First-principles data

When Si substituting for Zr (SiZr) in ordered Hf0.5Zr0.5O2 (No. 65) is calculated with DD-RSH-CAM (remark: this charge state isn't settled), the shortest Si–O separation, defect charge -1 is 1.81 Å, the magnitude of the Si displacement from its lattice site for defect charge -1 is 0.05 Å, the shortest Si–O separation, defect charge -2 is 1.81 Å and the magnitude of the Si displacement from its lattice site for defect charge -2 is 0.48 Å.

We ran DFT-HSE06 on Si on Zr's site in ZrO2 (Pca21) (remark: this charge state isn't settled) and found that its shortest Si–O separation, defect charge -2 is 1.75 Å and its magnitude of the Si displacement from its lattice site for defect charge -2 is 0.53 Å.

We ran DD-RSH-CAM on Si substituting for O (SiO) in cubic yttrium(III) oxide (remark: this charge state isn't settled) and found that its shortest Si–O separation, defect charge +3 is 1.65 Å, its magnitude of the Si displacement from its lattice site for defect charge +3 is 2.44 Å, its shortest Si–O separation, defect charge 0 is 1.78 Å, its magnitude of the Si displacement from its lattice site for defect charge 0 is 1.50 Å, its shortest Si–Y separation, defect charge -2 is 2.54 Å and its magnitude of the Si displacement from its lattice site for defect charge -2 is 0.86 Å.

We ran DD-RSH-CAM on Si substituting for F (SiF) in trigonal yttrium oxyfluoride (remark: this charge state isn't settled) and found that its shortest Si–O separation, defect charge -1 is 1.88 Å, its magnitude of the Si displacement from its lattice site for defect charge -1 is 1.71 Å, its shortest Si–Y separation, defect charge -2 is 2.51 Å, its magnitude of the Si displacement from its lattice site for defect charge -2 is 0.29 Å, its shortest Si–Y separation, defect charge -3 is 2.54 Å and its magnitude of the Si displacement from its lattice site for defect charge -3 is 1.53 Å.

We ran DD-RSH-CAM on Si substituting for Hf (SiHf) in hafnium dioxide (No. 137) (remark: this charge state isn't settled) and found that its shortest Si–O separation, defect charge +4 is 1.67 Å, its magnitude of the Si displacement from its lattice site for defect charge +4 is 0.11 Å, its shortest Si–O separation, defect charge 0 is 1.66 Å, its magnitude of the Si displacement from its lattice site for defect charge 0 is 0.00 Å, its shortest Si–O separation, defect charge -2 is 1.64 Å and its magnitude of the Si displacement from its lattice site for defect charge -2 is 0.12 Å.

We ran DD-RSH-CAM on Si substituting for Pb (SiPb) in PZT 50/50 (No. 160) (substitutional site 3a, coordination number 9 with O ligands, mean bond length at the site 2.77 Å) and found that its shortest Si–O separation, defect charge +2 is 1.60 Å, its magnitude of the Si displacement from its lattice site for defect charge +2 is 1.14 Å, its shortest Si–O separation, defect charge 0 is 1.75 Å and its magnitude of the Si displacement from its lattice site for defect charge 0 is 0.71 Å.

We ran DD-RSH-CAM on Si substituting for O (SiO) in α-beryllia (remark: this charge state isn't settled) and found that its shortest Si–O separation, defect charge +6 is 1.59 Å, its magnitude of the Si displacement from its lattice site for defect charge +6 is 2.56 Å, its shortest Si–O separation, defect charge +4 is 1.68 Å, its magnitude of the Si displacement from its lattice site for defect charge +4 is 1.25 Å, its shortest Si–Be separation, defect charge +1 is 2.09 Å and its magnitude of the Si displacement from its lattice site for defect charge +1 is 0.11 Å.

When Si on O's site in ferroelectric LiTaO3 (R3c) is calculated with DFT-HSE06, the shortest Si–O separation, defect charge +6 is 1.79 Å, the magnitude of the Si displacement from its lattice site for defect charge +6 is 3.26 Å, the shortest Si–O separation, defect charge +4 is 1.82 Å, the magnitude of the Si displacement from its lattice site for defect charge +4 is 2.02 Å, the shortest Si–O separation, defect charge +2 is 1.70 Å and the magnitude of the Si displacement from its lattice site for defect charge +2 is 1.07 Å.